DFT results

| crystal | system | method | remark | shortest Ta-Ta bond distance [Å] | upper end of the Ta–Ta bond-length range [Å] | tantalum–chlorine bond distance to the adsorbate [Å] | d(Ta–Ta) to the adsorbate [Å] |
|---|---|---|---|---|---|---|---|
| bare Ta(110) | surface Ta atom (bonded to 10 Ta, and to Cl and Ta of the adsorbate; 0.1 Å above the adsorbate-free surface's top heavy atom; one of 2 alike) beside reacted TaCl5 (split into Cl3Ta (on Ta) and 2 × Cl (on Ta)), coverage 0.81 per nm² | r2SCAN+rVV10 | other products may be lower | 2.77 | 3.42 | 2.59 | 3.00 |